Simulation summary

Task: estimate the LAK on r2SCAN geometries result for an O atom (bonded to 2 In and 2 Zn at 1.96 to 2.21 Å) in amorphous ternary oxide containing indium and zinc in a mole ratio of 1 to 3 (sample 5, generated by quenching, no defect introduced) (remark: such values missed their lab check; a learned potential made the glass).
Answer: ¹⁷O quadrupole coupling C_Q (eQV_zz/h) -1.99 MHz